{"compound": "calcium perrhenate", "space_group": "P-3m1", "method": "r2SCAN+rVV10", "distance to the next valence band [eV]": 0.00}
{"compound": "YAgSn2Se4", "space_group": "P2/m", "method": "r2SCAN+rVV10", "distance to the next valence band [eV]": 0.98}
{"compound": "BaSr(SO3)2", "space_group": "C2/c", "method": "r2SCAN", "distance to the next valence band [eV]": 0.16}
{"compound": "Rb2PdI2Cl4", "space_group": "I4/mmm", "method": "r2SCAN+rVV10", "distance to the next valence band [eV]": 0.00}
{"compound": "K3Sm2AcTe6", "space_group": "C2/m", "method": "r2SCAN+rVV10", "distance to the next valence band [eV]": 0.00}
{"compound": "K5TaO4Cl2", "space_group": "Amm2", "method": "r2SCAN", "distance to the next valence band [eV]": 0.00}
{"compound": "C4H12Cl4Se2Te", "space_group": "P21/c", "method": "r2SCAN+rVV10", "distance to the next valence band [eV]": 0.36}
{"compound": "C18H20N8NiO2", "space_group": "P-1", "method": "r2SCAN+rVV10", "distance to the next valence band [eV]": 0.59}
{"compound": "Sr(NH3)2I2", "space_group": "C2/m", "method": "r2SCAN+rVV10", "distance to the next valence band [eV]": 0.20}
{"compound": "Al4SnTe7", "space_group": "Pmn21", "method": "r2SCAN+rVV10", "distance to the next valence band [eV]": 0.00}
{"compound": "Na4Ho3YSe8", "space_group": "R-3m", "method": "r2SCAN+rVV10", "distance to the next valence band [eV]": 0.00}
{"compound": "C3H8NaO6P", "space_group": "P21/c", "method": "r2SCAN+rVV10", "distance to the next valence band [eV]": 0.00}